At the r2SCAN+D3(BJ) level, neutral lithium in an interstitial position in monoclinic Bi1 Br1 S1 (P21/m, #11) (24-atom supercell) shows a maximum displacement of a host atom from its unrelaxed position of 0.538 Å.
At the MACE-MPA-0 (machine-learned potential) level, monoclinic Cu4 In2 Sb1 Sn1 (Pm, #6) shows a bulk modulus K of 69 GPa.
At the HSE06 level, lead incorporated on the aluminum sublattice (site 3 of 4) in monoclinic Al4 As1 In3 P6 (Cm, #8) (1/12 substitution) shows a calculated largest spacing between adjacent energy levels near the Fermi level of 1.343 eV and a calculated HOMO-LUMO energy gap ΔE_HL of 0.000 eV.
According to HSE06, a slab cut parallel to the (110) plane of As2 Cs2 Ga2 O1 (~8 Å thick, indexed on the ordered crystal's axes, outermost Cs replaced by K) has an electron affinity (EA) of 1.95 eV.
According to PET-OMAD-S (machine-learned potential), tetragonal In3 Pt1 Y4 (P4/mmm, #123) has a lowest q = 0 optical phonon frequency ν_opt (minus sign if imaginary) of 45.79 cm-1.
At the PBEsol level, the monoclinic La3 Ru1 Te1 (010) surface (C2/m, #12) (4.3 Å thick film) shows an electron work function of 2.53 eV.
At the rVV10 level, HfPtTe4 (P-3m1) (remark: doubtful) shows a DOS within ~0.4 eV of E_F of 0.288 states/eV per atom.
According to LDA, monoclinic Ag1 S2 Y1 (C2, #5) has a m_h* (harmonic average over directions) of 0.606 m_e.
According to MACE-MPA-0 (machine-learned potential), hexagonal Bi2 P1 Ti6 (P-62m, #189) has a V/N of 18.0 Å^3/atom.
According to rVV10, a freestanding sheet of orthorhombic ordered CrSeCl0.5I0.5 (Pmm2, #25) (1 layer thick) has an enthalpy of formation of -0.65 eV/atom.
According to r²SCAN, the neutral oxygen vacancy (next to 2 Zr) in trigonal Ba3 O9 Sc1 Zr2 (P-3m1, #164) (30-atom host supercell, chemical potentials taken from the elemental phases) (remark: doubtful: it includes the strain energy of another functional's geometry) has a ΔE_f of 0.57 eV.
At the r²SCAN level, a slab cut parallel to the (010) plane of Ni2 Pt1 (ca. 11 Å thick, outermost nickel exchanged for cobalt) shows a DOS within ~0.2 eV of E_F of 0.977 states/eV per atom, a near-E_F spin polarization of -78.43 % and a largest on-site spin moment of 2.244 Bohr magnetons.
According to r²SCAN, the tetragonal Ca2 In1 Pd1 (110) surface (P4/mmm, #123) (9.9 Å thick film) has a mean nearest-neighbor separation of 3.000 Å, a film thickness measured between the outermost atomic centers of 7.999 Å and a smallest interatomic separation of 2.864 Å.
According to MACE-MPA-0 (machine-learned potential), the rhombohedral C1 Hf3 N2 Zr1 (11-20) surface (R3m, #160) (6.4 Å thick film) has a surface energy of 2.19 J/m².
According to SevenNet-0+D3(BJ) (machine-learned potential), the neutral oxygen vacancy in tetragonal ordered Hf0.5Zr0.5O2 (I41/a, #88) (24-atom host supercell, chemical potentials taken from the elemental phases) has a ΔE_f of 6.46 eV.
According to optB88-vdW, Zr substituting for Mg in MgC2 (P42/mnm) (1 in 16) has a calculated largest spacing between adjacent energy levels near the Fermi level of 2.073 eV and a calculated HOMO-LUMO energy gap ΔE_HL of 0.125 eV.
According to PBEsol, the (11-20) surface of Pt2NiGe4 (R-3m) (3.9 Å film) (remark: doubtful: the cells may differ in a second way, such as a distortion that only some of them made, so their differences needn't come from the stated change) has an electron work function of 4.59 eV.
According to r²SCAN, the neutral magnesium vacancy (site 1 of 3) in monoclinic ordered Mg0.5Zn0.5O (Cm, #8) (36-atom host supercell, chemical potentials taken from the elemental phases) has a ΔE_f of 9.03 eV.
At the PBEsol level, the tetragonal Fe1 Si1 Y1 (100) surface (P4/nmm, #129) (12.0 Å thick film) shows a DOS within ~0.2 eV of E_F of 0.906 states/eV per atom, a near-E_F spin polarization of -33.20 % and a largest on-site spin moment of 1.411 Bohr magnetons.
According to r2SCAN+SOC, tin incorporated on the antimony sublattice in trigonal Pd1 Pt1 Sb2 (P-3m1, #164) (1/18 substitution) has a DOS within ~0.4 eV of E_F of 0.479 states/eV per atom.
According to PBEsol, the hexagonal Co6 Si6 Zr1 (10-11) surface (P6/mmm, #191) (11.0 Å thick film) has an electron work function of 5.01 eV.
At the PBEsol level, indium incorporated on the cadmium sublattice (site 3 of 4) in trigonal ordered Cd0.5Zn0.5Se0.875Te0.125 (P3m1, #156) (1/12 substitution) shows a calculated largest spacing between adjacent energy levels near the Fermi level of 0.318 eV and a calculated HOMO-LUMO energy gap ΔE_HL of 0.000 eV.
At the PBEsol+U level, cubic Er1 Tl1 (Pm-3m, #221) shows a DOS within ~0.2 eV of E_F of 2.174 states/eV per atom, a ⟨v_F⟩ of 1.754 10⁵ m/s, a near-E_F spin polarization of -68.36 % and a largest on-site spin moment of 2.999 Bohr magnetons.
At the HSE06+D3(BJ) level, ZrTiS2Se2 (P2/m) shows a calculated bandgap energy of 0.23 eV.
At the LDA level, the neutral tellurium vacancy (7-fold site) in orthorhombic Ge2 Sc7 Te2 (Imm2, #44) (33-atom supercell) shows a DOS within ~0.4 eV of E_F of 1.103 states/eV per atom.
According to r²SCAN, the trigonal Ba3 Mn1 O6 Sb2 (10-10) surface (P-3m1, #164) (5.0 Å thick film) has a DOS within ~0.2 eV of E_F of 0.303 states/eV per atom, a near-E_F spin polarization of 93.21 % and a largest on-site spin moment of 3.318 Bohr magnetons.
At the BEEF-vdW level, scandium incorporated on the yttrium sublattice (site 2 of 2) in monoclinic Bi1 Te2 Y3 (C2/m, #12) (1/15 substitution) shows a DOS within ~0.4 eV of E_F of 0.484 states/eV per atom.
According to PET-MAD-S 1.6 (machine-learned potential), the hexagonal Cu1 Rh3 (11-20) surface (P-6m2, #187) (8.0 Å thick film) has a surface energy of 2.36 J/m².
According to r2SCAN+rVV10, triclinic ordered W0.75Mo0.25Se1.25Te0.75 (P1, #1) has a cell length a of 3.387 Å, a cell parameter along the b axis of 5.853 Å and a cell length c of 14.11 Å.
According to PBEsol, cubic P1 Pt1 Ru1 (F-43m, #216) has an enthalpy of formation of -0.53 eV/atom.
At the GAM level, a (100) film of SrAu4ZnIn (about 7 Å thick, with Cu for the outermost Au) shows an electron work function of 3.82 eV.
According to rMS-RPBEl, a neutral Cd-on-Yb antisite in YbCu4Cd (F-43m) (24-atom cell, from the pure elements) (remark: doubtful: it includes the strain energy of another functional's geometry) has a ΔE_f of 1.44 eV.